Simulation summary

We ran one-shot HSE06 on r2SCAN+rVV10 orbitals and geometries on a free-standing (110) film of 8 cation layers cut from polar orthorhombic (Pca21) HfO2 (polar axis c, bare) (remark: not checked against measurements) and found that its surface energy (mean of both faces) is 1.67 J/m², its E − E(bulk monoclinic P21/c) is 547.8 meV per cation and its energy of the uncleaved crystal above the bulk monoclinic phase (space group P21/c) is 71.9 meV per cation. We ran r2SCAN+rVV10 on a C atom (in C4H13N2OZr; bonded to 3 H and N; one of 4 alike) of the adsorbed product of the step O-Zr(NMe2)3* + H2O → O-Zr(NMe2)2(OH)* + HNMe2 (earlier: Zr(NMe2)4 binds at O-H and loses NMe2 as HNMe2) on surface-hydroxylated m-ZrO2(-111) (4.5 OH_br/nm²) (adsorbed at an areal density of 0.75/nm²) (remark: the product may have lower forms) and found that its smallest bonded C–H distance is 1.09 angstrom, its maximum C–H bond length is 1.10 angstrom, its d(C–N) is 1.46 angstrom and its height above the topmost non-hydrogen atom of the adsorbate-free surface is 1.7 angstrom. When an O atom (bonded to 2 In and 2 Zn; 2.97 Å from the defect) at an O vacancy (charge 0; the missing O was bonded to 1 In and 3 Zn; nearest metals Zn at 1.7 Å, Zn at 1.8 Å, Zn at 2.1 Å, In at 2.2 Å and Zn at 2.9 Å) in amorphous In-Zn-O with In:Zn = 1:5 is calculated with LAK on r2SCAN geometries (remark: such values missed their lab check; a learned potential made the glass; it may ionize in a larger cell), the electric quadrupole coupling constant C_Q of the O-17 nucleus is 2.20 MHz. We ran DFT (r2SCAN) on vacancy-assisted Cu migration in TaSi2 [P6_222] (replacing silicon, with a silicon-site vacancy as its partner) (remark: not checked against measurements; activation energies built on it missed their lab check) and found that its migration barrier in all three dimensions is 1.04 eV and its peak energy of the highest impurity–vacancy exchange step, measured from the most strongly bound impurity–vacancy pair is 1.04 eV. When the P(Si)–S(O) complex in quartz (SiO2) [P3_221] (charge -1, C1 symmetry, local vibrational mode: the 2nd highest of 2 found about its light atoms, mostly of atoms other than the defect's P, in a phonon gap) is calculated with DFT (r2SCAN) (remark: further local modes may be missing), the mode kinetic energy fraction on O at 1.67 Å from the defect's P is 0.49, the squared amplitude of the normalized mass-weighted eigenvector on a Si atom close to the defect is 0.32, the mode kinetic energy fraction on O at 1.64 Å from the defect's P is 0.05 and the mode kinetic energy fraction on O at 1.65 Å from the defect's P is 0.03. We ran r2SCAN on r2SCAN+rVV10 geometries on a Si atom (in C3H9Si; bonded to 3 C, and to As of the surface) of the adsorbed product of the step SiMe3(NMe2) → SiMe3* + NMe2* on clean GaAs(110) (adsorbed at an areal density of 0.74/nm²) (remark: the product may have lower forms) and found that its net Bader charge of the silicon atom in the ground state is 2.56 e, its atoms-in-molecules (AIM) charge on Si with the core vacancy present and its charge counted is 1.39 e and its increase in the adsorbate's Bader electron population with the core hole (an overestimate of the charge transfer) is 0.84. When the nearest metal to an H on metal at an O vacancy holding one H (charge -1; with two electrons trapped on metals) in amorphous Ga-Zn-O with Ga:Zn = 2:1 is calculated with DFT (r2SCAN) (remark: such values missed their lab check; a learned potential made the glass; most sites are probably less stable than at charge +1), the magnitude of the ⁷¹Ga quadrupole coupling constant C_Q, averaged over 4 sites where the metal is Ga is 23.0 MHz, the smallest absolute ⁷¹Ga NQCC (C_Q) across 4 sites where that atom is Ga is 12.5 MHz, the maximum absolute ⁷¹Ga quadrupolar coupling constant C_Q among 4 sites where that atom is Ga is 39.8 MHz and the 1σ scatter in the magnitude of C_Q(⁷¹Ga) over 4 sites occupied by Ga is 12.0 MHz. When *SiHCl3 → *SiHCl2 + *Cl on C54-TiSi2(111) (Si-terminated) is calculated with harmonic transition-state theory on r2SCAN+rVV10//rev-vdW-DF2 (remark: the same calculation in rev-vdW-DF2 missed its lab check on barriers; a lower path, on which other bonds change too, may exist), the lg(k_rev/s⁻¹) at 300 °C, site-normalised, unit coverages is 2.2 and the log10 of the reaction probability per gas-surface collision at 300 °C is -7.1. When an In atom (with a share of the trapped electrons; neighbours O at 2.15, 2.18, 2.19, 2.22 and 2.33 Å; nearest metal Ga at 3.06 Å; 2.11 Å from the defect) at an O vacancy (charge 0; the missing O was bonded to 2 In and 2 Zn; nearest metals Zn at 1.6 Å, Zn at 1.9 Å, In at 2.1 Å, In at 2.5 Å and Ga at 3.4 Å) in amorphous In-Ga-Zn-O (In:Ga:Zn = 2:1:1) is calculated with HSE06 ΔSCF on r2SCAN geometries (remark: not checked against measurements; a learned potential made the glass), the ΔBE(In 3d) relative to the In mean in the defect-free film is -0.28 eV. When a single Cu adatom on one layer of pseudomorphic Co on Ru(0001) is calculated with transition-state theory on RPBE with PBEsol's prefactor (remark: not checked against measurements; the program warned about an electronic state; the added element's arrangement is assumed), the k_hop per path along the easiest direction (T = 25 °C) is 1.1e+11 s⁻¹. We ran DFT (r2SCAN) on interstitial H in CuAu-I ordered InGaAs2 [P-4m2] (In and Ga in alternate (001) planes (the real alloy is mostly random), charge +1, Cs symmetry, local vibrational mode: the highest of 3, mainly a stretch of As-H) (remark: rough, as the stretch pulls hard on its neighbours) and found that its ω_harm is 2008 cm-1, its vibrational wavenumber in the harmonic approximation using a cell with 64 sites and a single k point is 2013 cm-1 and its harmonic wavenumber with deuterium substituted for the hydrogen atom of the defect is 1428 cm-1. When AlHf2 [I4/mcm] (relaxed using the r2SCAN functional) is calculated with DFT (r2SCAN), the ⟨vF⟩ is 3.80 ×10⁵ m/s. When the reaction Pt(MeCp)* → Pt* + (MeCp)* on Pt(111) is calculated with harmonic transition-state theory on optB88-vdW//rev-vdW-DF2 (remark: the same calculation in rev-vdW-DF2 missed its lab check on barriers), the log10(kf/s⁻¹) at 200 °C is 4.2, the log10(kf/s⁻¹) at 300 °C is 5.4, the log10(kf/s⁻¹) at 400 °C is 6.2 and the lg(k_rev/s⁻¹) at 300 °C, site-normalised, unit coverages is 9.0. We ran PBE0-D3(BJ) on r2SCAN+rVV10 geometries on the reaction B-O + HF → B-F + H-O of one molecule with one B-O bond in BSG oxide with a 4:15 B-to-Si atomic ratio (simulation cell Si30B8O72) (for cleavage of one typical 1.36 Å bond between the B under attack (bound to 3 O) and the departing O (bound to 1 B and 1 Si, bond angle 125°)) (remark: the same calculation in r2SCAN+rVV10 missed its lab check on reaction energies; the glass is a bond-switching model; the attacked bond doesn't fully break) and found that its reaction energy ΔE referenced to the isolated molecule and the bare glass, negative if favorable is -0.38 eV. We ran LC-ωPBE-D3(BJ)/SMD//B3LYP-D4 on Si-Si scission by OH⁻(aq) (Si model cluster: SiH(SiH3)2-SiH3) (3 added explicit waters, c(etchant) = 1 mol/L, along the associative path) (remark: this method missed its lab check) and found that its ΔGRC relative to isolated reactants (T = 25 °C) is 34.8 kJ mol⁻¹, its ΔG of TS1 for Si-O bond formation at 25 °C with respect to the separate reactants is 60.2 kJ mol⁻¹, its Gibbs free energy of the first intermediate (adduct) relative to the separated reactants at 25 °C is 49.4 kJ mol⁻¹, its ΔG_TS2 (Si-Si breaking, T = 25 °C, relative to the free reactants) is 84.9 kJ mol⁻¹, its Gibbs energy of the 2nd intermediate with respect to the infinitely separated reactants at 25 °C (bond ruptured, new group attached to the centre) is 66.5 kJ mol⁻¹ and its ΔG‡ for H transfer via TS3 measured from the separated reactants at 25 °C is 65.7 kJ mol⁻¹. We ran binary-encounter-Bethe (BEB) theory on Hartree-Fock orbitals with an ωB97M-V threshold on gaseous HfF(NMe2)3 (name: tris(dimethylamido)fluorohafnium) (remark: not checked against measurements; Hartree-Fock's electronic state may differ from DFT's) and found that its total ionisation cross section σ_ion for 70 eV electrons is 27.2 Å², its total ionisation cross section σ_ion for 100 eV electrons is 27.0 Å², its total ionisation cross section σ_ion for 200 eV electrons is 21.9 Å², its total ionisation cross section σ_ion for 500 eV electrons is 13.1 Å² and its total ionisation cross section σ_ion for 1000 eV electrons is 7.98 Å². We ran PBE0-D3(BJ)//ωB97X-D3(BJ) on the gas-phase dissociation ZrCl2(OiPr) → ZrCl(OiPr) + Cl (remark: not checked against measurements; a ground state's spin is unsure) and found that its bond dissociation energy D_0 is 5.34 eV. When a surface Si atom (bonded to H and 2 Si, and to Si of the adsorbate; 0.1 Å above the adsorbate-free surface's top heavy atom; one of 2 alike) beside reacted SiH2 (inserted into a surface Si-Si bond) on Si(100)-(2×1), with one H on each dimer atom (coverage 0.85 per nm²) is calculated with r2SCAN+rVV10 (remark: other products may be lower), the d(Si–H) is 1.50 angstrom, the Si–Si bond length is 2.35 angstrom and the Si–Si bond length to the adsorbate is 2.34 angstrom. We ran LAK on r2SCAN geometries on an O atom (bonded to 2 Ga and 1 Zn at 1.93 to 1.97 Å) in InGaZnO4 in the amorphous phase (quenched, defect-free, sample ID 4) (remark: such values missed their lab check; a learned potential made the glass) and found that its electric quadrupole coupling constant C_Q of the O-17 nucleus is 5.04 MHz. When TaOCl2 → TaCl2 + O (gas phase) is calculated with ωB97M-V//ωB97X-D3(BJ) (remark: not checked against measurements; a ground state's spin is unsure), the bond dissociation energy D_0 is 8.04 eV. When NH3* → NH2* + H* on the Ni/Si-terminated NiSi(010) surface (lattice parameters b < a < c) is calculated with harmonic transition-state theory on optB88-vdW//rev-vdW-DF2 (remark: the same calculation in rev-vdW-DF2 missed its lab check on barriers), the log10(kf/s⁻¹) at 200 °C is 8.0, the log10(kf/s⁻¹) at 300 °C is 8.8, the log10(kf/s⁻¹) at 400 °C is 9.4, the lg(k_rev/s⁻¹) at 300 °C, site-normalised, unit coverages is 5.2 and the log10 of the reaction probability per gas-surface collision at 300 °C is 0.0. We ran rev-vdW-DF2 on cyclo[C(CH2CH3)(Si)CHCHCHCH] on the Ni termination of δ-Ni2Si(100) (cell axes b < a < c) (remark: this method missed its lab check) and found that its ΔE_form with CH4, SiH4 and H2 gases as the energy reference is 4.62 eV. We ran binary-encounter-Bethe (BEB) theory on Hartree-Fock orbitals with an ωB97M-V threshold on gaseous GaF2(OH) (name: difluoro(hydroxo)gallium) (remark: not checked against measurements) and found that its total electron ionization (EI) cross-section maximum is 6.04 Å² and its electron impact energy at maximum σ_ion is 116 eV. We ran r2SCAN + a Boltzmann size-effect model on Cu [Fm-3m] (no grain boundaries, completely diffuse surface scattering, orientation average) and found that its resistivity at 295 K for a film thickness of 5 nm is 7.07 μΩ cm, its resistivity at 295 K for a film thickness of 10 nm is 4.60 μΩ cm, its resistivity at 295 K for a film thickness of 20 nm is 3.21 μΩ cm and its resistivity at 295 K for a film thickness of 50 nm is 2.28 μΩ cm.